First-principles data

Within Boltzmann equation in r2SCAN, with Ge's mass set to 195.1, pyrochlore yttrium pyrogermanate in Fd-3m (temperature: 300, grain: 20, mass of: Ge, mass: 195.1) is found to have a mean lattice thermal conductivity at 300 K by the Boltzmann equation in r2SCAN, with one element's mass changed of 7.68 W/(m K), a lattice thermal conductivity in its best direction at 300 K by the Boltzmann equation in r2SCAN, with one element's mass changed of 7.68 W/(m K), a lattice thermal conductivity in its worst direction at 300 K by the Boltzmann equation in r2SCAN, with one element's mass changed of 7.68 W/(m K), a ratio of the best direction's lattice thermal conductivity to the worst's at 300 K by the Boltzmann equation in r2SCAN, with one element's mass changed of 1.00, a mean lattice thermal conductivity with one isotope of each element at 300 K by the Boltzmann equation in r2SCAN, with one element's mass changed of 7.79 W/(m K) and a mean width of the phonons, as a share of their frequency, at 300 K by the Boltzmann equation in r2SCAN, with one element's mass changed of 2.1 %.
Within Boltzmann equation in r2SCAN+rVV10, with Cl's mass set to 4, dysprosium oxychloride (DyOCl) in R-3m (temperature: 300, mass of: Cl, mass: 4.0) is found to have a mean lattice thermal conductivity at 300 K by the Boltzmann equation in r2SCAN, with one element's mass changed of 21.02 W/(m K), a mean lattice thermal conductivity with one isotope of each element at 300 K by the Boltzmann equation in r2SCAN, with one element's mass changed of 21.19 W/(m K), a mean width of the phonons, as a share of their frequency, at 300 K by the Boltzmann equation in r2SCAN, with one element's mass changed of 1.1 %, a share of the lattice thermal conductivity that is tunnelling between modes at 300 K by the Boltzmann equation in r2SCAN, with one element's mass changed of 1 %, a share of the heat-carrying phonons' scattering that is by four-phonon collisions at 300 K by the Boltzmann equation in r2SCAN, with one element's mass changed of 3 % and a free path beyond which half of the heat is carried at 300 K by the Boltzmann equation in r2SCAN, with one element's mass changed of 115.9 nm.
Within Boltzmann equation in r2SCAN, with Bi's mass set to 138.9, orthorhombic bismuth tantalate (temperature: 300, mass of: Bi, mass: 138.9) is found to have a mean lattice thermal conductivity at 300 K by the Boltzmann equation in r2SCAN, with one element's mass changed of 3.47 W/(m K), a lattice thermal conductivity in its best direction at 300 K by the Boltzmann equation in r2SCAN, with one element's mass changed of 4.10 W/(m K), a lattice thermal conductivity in its worst direction at 300 K by the Boltzmann equation in r2SCAN, with one element's mass changed of 3.00 W/(m K), a ratio of the best direction's lattice thermal conductivity to the worst's at 300 K by the Boltzmann equation in r2SCAN, with one element's mass changed of 1.37, a mean lattice thermal conductivity with one isotope of each element at 300 K by the Boltzmann equation in r2SCAN, with one element's mass changed of 3.48 W/(m K) and a mean width of the phonons, as a share of their frequency, at 300 K by the Boltzmann equation in r2SCAN, with one element's mass changed of 2.8 %.
beryllium hydride (BeH2) in I-42d (temperature: 300, mass of: H, mass: 4.0) was studied in Boltzmann equation in r2SCAN, with H's mass set to 4, where its mean lattice thermal conductivity at 300 K by the Boltzmann equation in r2SCAN, with one element's mass changed equals 8.83 W/(m K), its lattice thermal conductivity in its best direction at 300 K by the Boltzmann equation in r2SCAN, with one element's mass changed equals 9.52 W/(m K), its lattice thermal conductivity in its worst direction at 300 K by the Boltzmann equation in r2SCAN, with one element's mass changed equals 7.46 W/(m K), its ratio of the best direction's lattice thermal conductivity to the worst's at 300 K by the Boltzmann equation in r2SCAN, with one element's mass changed equals 1.28, its mean lattice thermal conductivity with one isotope of each element at 300 K by the Boltzmann equation in r2SCAN, with one element's mass changed equals 8.84 W/(m K) and its mean width of the phonons, as a share of their frequency, at 300 K by the Boltzmann equation in r2SCAN, with one element's mass changed equals 3.4 %.
platinum dioxide (PtO2) in Pnnm (temperature: 300, grain: 20, mass of: Pt, mass: 73.0) was studied in Boltzmann equation in r2SCAN, with Pt's mass set to 73, where its mean lattice thermal conductivity at 300 K by the Boltzmann equation in r2SCAN, with one element's mass changed equals 106.45 W/(m K), its lattice thermal conductivity in its best direction at 300 K by the Boltzmann equation in r2SCAN, with one element's mass changed equals 233.77 W/(m K), its lattice thermal conductivity in its worst direction at 300 K by the Boltzmann equation in r2SCAN, with one element's mass changed equals 27.18 W/(m K), its ratio of the best direction's lattice thermal conductivity to the worst's at 300 K by the Boltzmann equation in r2SCAN, with one element's mass changed equals 8.60, its mean lattice thermal conductivity with one isotope of each element at 300 K by the Boltzmann equation in r2SCAN, with one element's mass changed equals 107.99 W/(m K) and its mean width of the phonons, as a share of their frequency, at 300 K by the Boltzmann equation in r2SCAN, with one element's mass changed equals 0.2 %.
Within Boltzmann equation in r2SCAN, with Ra's mass set to 137, Ra2DyBiO6 in Fm-3m (temperature: 300, mass of: Ra, mass: 137.0) is found to have a mean lattice thermal conductivity at 300 K by the Boltzmann equation in r2SCAN, with one element's mass changed of 4.56 W/(m K), a lattice thermal conductivity in its best direction at 300 K by the Boltzmann equation in r2SCAN, with one element's mass changed of 4.56 W/(m K), a lattice thermal conductivity in its worst direction at 300 K by the Boltzmann equation in r2SCAN, with one element's mass changed of 4.56 W/(m K), a ratio of the best direction's lattice thermal conductivity to the worst's at 300 K by the Boltzmann equation in r2SCAN, with one element's mass changed of 1.00, a mean lattice thermal conductivity with one isotope of each element at 300 K by the Boltzmann equation in r2SCAN, with one element's mass changed of 4.57 W/(m K) and a mean width of the phonons, as a share of their frequency, at 300 K by the Boltzmann equation in r2SCAN, with one element's mass changed of 2.4 %.
Within Boltzmann equation in r2SCAN, with Y's mass set to 144.2, huntite-type YAB (temperature: 300, mass of: Y, mass: 144.2) is found to have a mean lattice thermal conductivity at 300 K by the Boltzmann equation in r2SCAN, with one element's mass changed of 10.10 W/(m K), a lattice thermal conductivity in its best direction at 300 K by the Boltzmann equation in r2SCAN, with one element's mass changed of 10.28 W/(m K), a lattice thermal conductivity in its worst direction at 300 K by the Boltzmann equation in r2SCAN, with one element's mass changed of 10.01 W/(m K), a ratio of the best direction's lattice thermal conductivity to the worst's at 300 K by the Boltzmann equation in r2SCAN, with one element's mass changed of 1.03, a mean lattice thermal conductivity with one isotope of each element at 300 K by the Boltzmann equation in r2SCAN, with one element's mass changed of 10.15 W/(m K) and a mean width of the phonons, as a share of their frequency, at 300 K by the Boltzmann equation in r2SCAN, with one element's mass changed of 1.0 %.
3R-AgScO2 (temperature: 300, grain: 20, mass of: Ag, mass: 23.0) was studied in Boltzmann equation in r2SCAN, with Ag's mass set to 23, where its mean lattice thermal conductivity at 300 K by the Boltzmann equation in r2SCAN, with one element's mass changed equals 26.80 W/(m K), its lattice thermal conductivity in its best direction at 300 K by the Boltzmann equation in r2SCAN, with one element's mass changed equals 35.47 W/(m K), its lattice thermal conductivity in its worst direction at 300 K by the Boltzmann equation in r2SCAN, with one element's mass changed equals 22.46 W/(m K), its ratio of the best direction's lattice thermal conductivity to the worst's at 300 K by the Boltzmann equation in r2SCAN, with one element's mass changed equals 1.58, its mean lattice thermal conductivity with one isotope of each element at 300 K by the Boltzmann equation in r2SCAN, with one element's mass changed equals 26.84 W/(m K) and its mean width of the phonons, as a share of their frequency, at 300 K by the Boltzmann equation in r2SCAN, with one element's mass changed equals 2.0 %.